When potassium tetrafluoroargentate(III) (C2/m) is calculated with HSE06, on the structure from r²SCAN, of the electrons alone, at long wavelengths, the birefringence Δn calculated with HSE06 is 0.231 and the refractive index from the HSE06 hybrid functional is 1.508.

When K2Hf(BO3)2 (P21/m) is calculated with HSE06, on the structure from r²SCAN, of the electrons alone, at long wavelengths, the birefringence Δn calculated with HSE06 is 0.160 and the refractive index from the HSE06 hybrid functional is 1.643.

We ran HSE06, on the structure from r²SCAN, of the electrons alone, at long wavelengths on HfO(ClO2)2 (C222) and found that its birefringence Δn calculated with HSE06 is 0.309 and its refractive index from the HSE06 hybrid functional is 1.685.